With r2SCAN, we obtain for Ba2V3O9 [P2_1] a frequency of the lowest Γ-point optical mode (negative values denote imaginary frequencies) of 46.61 cm-1.
With PET-OMat-S (machine-learned potential), we obtain for MoZr2C3 [P3m1] a frequency of the lowest Γ-point optical mode (negative values denote imaginary frequencies) of 74.75 cm-1.
Calculations on Ca4PAsO [I4mm] with PBEsol yield a frequency of the lowest Γ-point optical mode (negative values denote imaginary frequencies) of 101.9 cm-1, a mean electronic dielectric constant ε∞ of 8.113 and a static refractive index n(0) averaged over directions of 2.848.
With PBEsol, we obtain for post-perovskite MgGeO3 [Cmcm] (uniaxial [010] strain of +2.25%) a frequency of the lowest Γ-point optical mode (negative values denote imaginary frequencies) of 118.8 cm-1, a mean electronic dielectric constant ε∞ of 4.038 and a static refractive index n(0) averaged over directions of 2.010. When unstrained MgGeO3 (phase not stated) is measured, the refractive index is 1.755 (at 589 nm, middle principal value).